Calculated properties

LiCuHgSnTe4 [I-4]
functional: SevenNet-0 (machine-learned potential)
lowest optical phonon frequency at Γ (imaginary shown as negative): 32.49 cm-1

Cd2ZnS2Se [P3m1], at 3 GPa
functional: GGA-PBEsol
lowest optical phonon frequency at Γ (imaginary shown as negative): 30.18 cm-1

BiCdKBr<sub>6</sub> [P312]
functional: PET-OMAD-S (machine-learned potential)
lowest optical phonon frequency at Γ (imaginary shown as negative): 18.94 cm-1

Sn<sub>4</sub>Ag<sub>3</sub>Co [P-3m1]
functional: GGA-PBEsol
lowest optical phonon frequency at Γ (imaginary shown as negative): 56.74 cm-1